Calculated properties

r²SCAN+U gives Co3TiO8 (space group P63mc) an average Co Bader charge of 1.68 e, an average Ti Bader charge of 2.40 e and an average O Bader charge of -0.93 e.